Calculated properties

Q: What does DFT-r2SCAN give for Mg2LaNbO6 (space group R3)?
A: The softest optical mode frequency at q = 0 (negative if unstable) is 113.2 cm⁻¹, the mean high-frequency relative permittivity is 4.189, the direction-averaged n(0) is 2.047 and the birefringence (ne − no) is -0.094.

Task: estimate the DFT (LDA) result for GaAl2As3 (space group Cmc21).
Answer: volume 22.4 Å³/atom

Task: estimate the DFT-PBEsol result for CaN6 (space group P21/m).
Answer: frequency of the highest optical mode at Γ in the computed cell 2241 cm⁻¹

Q: What does DFT-PBEsol give for Hf2Au3 (space group P4/nmm)?
A: The elastic tensor component C33 is 277.8 GPa, the elastic tensor component C44 is 80.31 GPa and the Poisson's ratio (Hill) is 0.333.